Calculated properties

- RbBeCl₃ (Cmc2₁): r²SCAN+D4 enthalpy of formation -1.99 eV per atom
- CaY₂SnN (P4/mmm): DFT-PBEsol elastic constant C33 148.7 GPa, elastic constant C44 59.80 GPa, polarization-averaged intraband plasma energy 3.170 eV, Drude plasma frequency for light polarized in the basal plane 3.207 eV, ħω_p,c 3.095 eV, product of resistivity and electron mean free path, averaged over directions 22.33 10⁻¹⁶ Ω m²
- MgZrIrNi (F-43m): HISS density of states N(E) averaged over approximately EF ± 0.2 eV 0.507 states/eV per atom, average electron speed at the Fermi level 5.828 10⁵ m/s, elastic constant C11 155.1 GPa, elastic constant C12 169.9 GPa, elastic constant C44 81.15 GPa
- BaAl₂PbO₆ (R3̄): HISS incompressibility 116 GPa
- Ti₄Ta₄CrMo (P1̄): DFT-HSE06 density of states N(E) averaged over approximately EF ± 0.2 eV 0.837 states/eV per atom
- ZrIr₂In (P4/mmm): vdW-DF2 density of states N(E) averaged over approximately EF ± 0.2 eV 0.405 states/eV per atom
- TaPt2 (Cmcm), +1.5% shear strain between [001] and [100]: PET-MAD-S 1.6 (machine-learned potential) (remark: without LO-TO splitting) ω_max(Γ) 178 cm^-1
- Zn₂Ge₃O₈ (C2/m): DFT-r2SCAN calculated electronic band gap 2.91 eV